First-principles data

tetragonal B4Ir4La in #86, V(Ir)^{×} center, 36-site supercell, all Δμ = 0 relative to the elemental phases by PET-OMat-S (machine-learned potential) => formation energy 2.37 eV
monoclinic ClHORb2 in #11 by HSE => cell length a 6.762 Å, unit-cell edge length b 4.458 Å, c-axis length 8.678 Å, crystal density 2.970 g/cc, average nearest-neighbor distance ⟨d_NN⟩ 2.133 Å, angle β between the conventional lattice vectors a and c 107.3 deg
tetragonal Ir3MoTi4 in #139, (100) surface, t_film = 4.4 Å by GGA-PBEsol => electron work function 4.34 eV
rhombohedral C2MoTaV in #160, (11-20) surface, t_film = 6.0 Å by HISS+SOC => electron work function 3.87 eV
Rb4RhO4 in C2/m by M06-SX => onset of the high-absorption region (α ≥ 10/μm) 3.748 eV, R(589 nm) 10.37 %, n(589 nm) 1.950, absorption index k at 589 nm 0.000, n(193 nm) 1.853, absorption index k at 193 nm 0.221
TiTa2Ru4Al in R-3m, (11-20) surface, 8.7 Å film by GGA-PBEsol => electronic density of states near the Fermi level (within about 0.2 eV) 0.588 states/eV per atom
orthorhombic Ag3Cs4CuO4 in #42 by GGA-PBEsol (remark: doubtful) => direction-averaged optical dielectric constant 4.084, long-wavelength refractive index n_∞ averaged over polarisation directions 2.021
tetragonal Co4Ni4Pt5 in #87 by GGA-PBEsol => bulk modulus K 246 GPa
monoclinic Ni3Si4 in #12, (010) surface, t_film = 5.4 Å by MS1 => electronic density of states near the Fermi level (within about 0.2 eV) 0.350 states/eV per atom
monoclinic Cr2FeKO8 in #12, Cr(i)^{×} center, 36-atom supercell by r2SCAN+rVV10 (remark: not the ground state) => total spin magnetic moment of the cell 17 μ_B, largest on-site spin moment 3.840 μ_B
Fe2Rh3Cu in P-3m1, (10-10) surface, 3.6 Å film by GGA-PBEsol => average nearest-neighbor distance ⟨d_NN⟩ 2.428 Å, closest atom–atom distance 2.356 Å
tetragonal La2MnNZn in #123, V(Zn)^{×} center, 30-atom supercell by HSE => electronic density of states near the Fermi level (within about 0.4 eV) 0.495 states/eV per atom, total spin magnetic moment of the cell 0.000 μ_B, largest on-site spin moment 3.465 μ_B
tetragonal Al4GaY5 in #123 by LDA (remark: doubtful: it includes the strain energy of another functional's geometry) => formation energy -0.49 eV per atom
FeRh2Sn in I4/mmm, (100) surface, 6.1 Å film by SOGGA => total magnetic moment per atom 0.96 μB/atom
monoclinic FeSi2Ti2 in #12, (010) surface, t_film = 3.7 Å by HSE => calculated bandgap energy 0.00 eV
monoclinic C3GeSi4 in #6, V(Si)^{×} center (site 4 of 8), 32-atom supercell by GGA-PBEsol => electronic density of states near the Fermi level (within about 0.4 eV) 0.141 states/eV per atom